Calculated properties

β-trisilicon tetranitride, carbon–carbon complex (CN–CSi), charge +2, C1 but nearly Cs symmetry, local vibrational mode: the 2nd highest of 3 by RPBE at r2SCAN's lattice → harmonic frequency 1289 cm⁻¹
diamond cubic elemental silicon in Fd-3m, carbon–nickel complex (C_{Si}–Ni_{i}), charge 0, Cs symmetry, local vibrational mode: the 3rd highest of 3 found about its light atoms by r²SCAN (remark: further local modes may be missing) → harmonic frequency 595 cm⁻¹, harmonic wavenumber for a supercell of 64 lattice sites with single-k-point sampling 595 cm⁻¹, ω_harm (¹²C → ¹³C at the defect's C) 577 cm⁻¹